Computed values

- L12 MnZn3 (Pm-3m): PBE (remark: not the ground state) volumetric mass density 7.531 g/cm3, mean NN distance 2.695 Å, unit cell dimension a 3.811 Å, average distance from the Mn site to its 12 nearest neighbors 2.695 Å [experiment: a = 3.86 Å (α, L1_2, below 320 C)]
- NbCo2Al (P4/mmm): PBE volumetric mass density 7.682 g/cm3, mean NN distance 2.523 Å, unit cell dimension a 2.796 Å, c-axis lattice parameter 6.574 Å, average distance from the Nb site to its 12 nearest neighbors 2.716 Å
- As2PCl (P3m1): PBE+D3(BJ) volumetric mass density 4.399 g/cm3, mean NN distance 2.526 Å, unit cell dimension a 3.677 Å, c-axis lattice parameter 20.91 Å, mean distance between the Cl site and its first-shell neighbors 2.795 Å
- zinc-blende CdSe (F-43m): r²SCAN volumetric mass density 5.496 g/cm3, mean NN distance 2.658 Å, unit cell dimension a 6.139 Å, average distance from the Se site to its 4 nearest neighbors 2.658 Å [experiment: density 5.74 g/cm³ (zincblende, 300 K), a = 6.052 Å (zincblende, 300 K)]